crystal & space group & theory & remark & hole conductivity effective mass (directional harmonic mean) [mₑ] \\
\hline
rhombohedral BaSrPCl & R3m, rhombohedral & r²SCAN & doubtful & 1.045 \\